IrPt8 (I4/mmm) by r2SCAN → total magnetic moment per atom 0.1 Bohr magnetons per atom
Nb2MnFe (Fm-3m) by r2SCAN → nearest-neighbour Nb–Fe distance 2.65 Å, nearest-neighbour Nb–Mn distance 2.65 Å
Mg5Pd2Sn4 (Pbam) by r2SCAN → nearest-neighbour Mg–Pd distance 2.72 Å, nearest-neighbour Pd–Sn distance 2.75 Å, nearest-neighbour Mg–Sn distance 3.02 Å
Ta3Mn4Ga (P4/mmm) by r2SCAN → lightness in the CIE L*a*b* color space 79, CIE a* 0.00, b* value 2, chroma in the CIE L*a*b* colour space 2
LiYCl4 (I41/a) by r2SCAN → mean atomic volume 23 Å³ per atom
PbWF5 (C2/c) by r2SCAN+U → effective mass of holes at 5° to the bc-plane normal 10 m_e
C24H32N6NiO12 (P-1) by r2SCAN+rVV10 → m*_h,∥c 2.8 m_e, hole effective mass at 3° from the normal to the ac plane 14 m_e
Mg6AuIn2 (P-62m) by r2SCAN → shear modulus 24.3 GPa, elastic modulus (E) 62.9 GPa, Poisson's ratio ν 0.29, crystal density 4.91 g/cm3, bulk modulus −V(∂P/∂V) 49.5 GPa, universal anisotropy 0.56
NiB4 (R-3m) by r2SCAN → minimum B–B interatomic distance 1.68 Å, nearest-neighbour Ni–B distance 2.07 Å
Ta2V3Mo (R-3m) by r2SCAN → optical reflectivity R at 450 nm 64 %, optical reflectivity R at 550 nm 60 %, optical reflectivity R at 633 nm 62 %, optical reflectivity R at 650 nm 62 %
Cu2MgAlTe4 (I-42m) by r2SCAN+rVV10 → nearest-neighbour Cu–Te distance 2.57 Å, nearest-neighbour Al–Te distance 2.63 Å, nearest-neighbour Mg–Te distance 2.76 Å
NiPd5S (P4/mmm) by r2SCAN → nearest-neighbour Pd–S distance 2.45 Å, nearest-neighbour Ni–Pd distance 2.74 Å, minimum Pd–Pd interatomic distance 2.74 Å